{"formula": "cubic CaF2", "sg": "Fm-3m", "case": "P_Ca", "xc": "r²SCAN", "remark": "this charge state isn't settled", "distance from the P atom to its nearest neighbour, F (charge -1) [Å]": 2.03, "displacement of the P atom from the lattice site (charge -1) [Å]": 1.14, "distance from the P atom to its nearest neighbour, F (charge -2) [Å]": 1.80, "displacement of the P atom from the lattice site (charge -2) [Å]": 1.06, "distance from the P atom to its nearest neighbour, F (charge -3) [Å]": 2.15, "displacement of the P atom from the lattice site (charge -3) [Å]": 1.29}
{"formula": "rutile MgF2", "sg": "P42/mnm", "case": "P_Mg", "xc": "r²SCAN", "distance from the P atom to its nearest neighbour, F (charge +3) [Å]": 1.61, "displacement of the P atom from the lattice site (charge +3) [Å]": 0.00, "distance from the P atom to its nearest neighbour, F (charge +1) [Å]": 1.70, "displacement of the P atom from the lattice site (charge +1) [Å]": 0.04, "distance from the P atom to its nearest neighbour, F (charge 0) [Å]": 2.00, "displacement of the P atom from the lattice site (charge 0) [Å]": 0.01}